First-principles data

HSE06 predicts that Au$_\text{Hf}$ in hafnium zirconate (HfZrO$_4$) (space group #7) (polar orthorhombic phase, Hf and Zr in alternate (001) planes, charge 0, spin 1/2, about C1 symmetry, nucleus: O with 2 Zr at 2.06 to 2.13 Å and 1 Au at 2.20 Å, with the most spin) has a ¹⁷O principal hyperfine coupling constant (smallest in magnitude) of 3.75 MHz, a ¹⁷O HFC principal value A$_{ii}$ (second largest in magnitude) of 4.73 MHz, a ¹⁷O A-tensor eigenvalue of largest magnitude of -217 MHz and a core contribution to the ¹⁷O Fermi contact term of 63.6 MHz. rev-vdW-DF2 gives Al(C$_2$H$_5$)(acac)* on Al-terminated NiAl(100) (acac: acetylacetonate) a shortest C-Al distance (adsorbate C, surface Al) of 2.07 Å, a shortest O-Al distance (adsorbate O, surface Al) of 1.82 Å, a longest Al-C bond length in the adsorbate of 2.48 Å, a maximum C-C bond length within the adsorbate of 1.54 Å, an intramolecular Al–O bond length of the adsorbed species of 1.85 Å and an intramolecular C–O bond length of the adsorbed species of 1.59 Å. r²SCAN+rVV10//rev-vdW-DF2 predicts that CH$_2$CH$_2$I adsorbate on Ir(111) predosed with 1.9 hfac per square nanometre (1.61 nm² cell, hfac: hexafluoroacetylacetonate) (remark: the same calculation in rev-vdW-DF2 missed its lab check on clean surfaces) has a formation energy E$_f$ with respect to gaseous CH$_4$, HI and H$_2$ of 0.36 eV. r²SCAN+rVV10//rev-vdW-DF2 predicts that Zr(CH2)(CH3) adsorbed on Al-terminated D023-ZrAl3(110) (remark: the same calculation in rev-vdW-DF2 missed its lab check) has a ΔE$_f$ (vs. Zr(s), CH$_4$(g), H$_2$(g)) of 0.50 eV. r²SCAN predicts that Ru self-interstitial diffusion along the Σ3 (112)[1-10] symmetric tilt GB in CsCl-type RuAl (remark: not checked against measurements; the defect's lowest form includes an antisite, and might come apart) has a [1-10] migration barrier of 0.51 eV, a [11-1] migration barrier of 1.14 eV, a lowest-direction migration energy relative to bulk of 0.43 eV and a migration barrier in the easiest direction minus the bulk's, plus the segregation energy of -0.46 eV. r²SCAN ΔSCF gives an O atom (neighbours Zn at 2.03 Å (which has 4 O), In at 2.10 Å (5 O), In at 2.11 Å (6 O), In at 2.17 Å (6 O); 3.94 Å from the defect) at an O vacancy with one H 2.7 Å away (charge -1; as H on metal; the missing O was bonded to 1 In and 3 Zn; the metals nearest to the vacant site are Zn at 1.6 Å, Zn at 1.8 Å, In at 2.0 Å, Zn at 2.2 Å and Zn at 3.1 Å) in In-Ga-Zn oxide (amorphous, 5:1:6 metal atomic ratio) (remark: not checked against measurements; a learned potential made the glass; it may ionize in a larger cell; metals trap two of the electrons, and in HSE06 such forms are almost never as stable as charge +1; without the cell's charged background, about 0.2 eV higher per unit of positive charge) an E$_B$(O 1s) − ⟨E$_B$(O 1s, defect-free film)⟩ of -0.12 eV. r²SCAN+rVV10 gives the etch step CHF3(g) → CHF2 (on 1 As) + F (on 1 In) (CHF3 breaking its C-F bond) on bare (110)-oriented InAs substrate (computational cell spanning 1.57 nm² in the surface plane) a zero-point energy correction to the barrier relative to the adsorbed reactant of -0.06 eV, a zero-point energy difference, transition state minus isolated reactants of -0.05 eV, a ZPE correction to the reactant adsorption energy of 0.01 eV and a ΔZPE_rxn (separated reactants → product) of -0.03 eV. PBEsol gives Co on Ta's site in rock-salt TaC (space group Fm-3m) (remark: it may have changed its form; not checked against measurements) a formation energy shift under -2% in-plane biaxial strain on (001) of -314 meV and a formation energy shift under +2% in-plane biaxial strain on (001) of 31 meV.